DFT results

1. delafossite ScAgO2 (#166): r2SCAN+rVV10 magnetization M 0.00 μB/atom
2. monoclinic Cu2GeS3 (#9): r2SCAN+rVV10 magnetization M 0.00 μB/atom